First-principles data

Task: estimate the ωB97M-V/SMD//B3LYP-D4 with 12 explicit outer waters result for [Co(OH)4(H2O)2]⁻ in aqueous solution (octahedral structure, 2S + 1 = 1).
Answer: average total charge on the outer waters (IAO analysis) -0.55 e